Formula & Space group & Case & Method & Calculated band gap [eV] & lab value \\
\hline
SnSi5 & I-4m2, tetragonal & - & SCAN0 & 1.74 & - \\
BaGa & R-3m, rhombohedral & +3% uniaxial strain along [11-20] & HISS & 0.00 & - \\
NbRuSi & P-6m2, hexagonal & - & LDA (VWN) & 0.00 & NbRuSi (TiFeSi type, oI36, Ima2): band gap 0 eV (a metal, no gap) \\
Zr2PbO2 & I4/mmm, tetragonal & - & HSE06 hybrid DFT & 0.00 & - \\